Computed values

## Hf$_2$Sc$_4$PbO$_{12}$ (space group #1)
r²SCAN results
calculated density: 6.94 g cm⁻³
signed distance to the hull of all other phases (positive above): 31 meV/atom

## NbTiO$_4$ (space group #14)
r²SCAN results
highest magnetic moment on any atom: 0.36 μ_B
saturation magnetization: 0.17 T
Fermi-level spin polarization magnitude: 95 %
E(lowest non-FM order) − E(FM): 13 meV per magnetic atom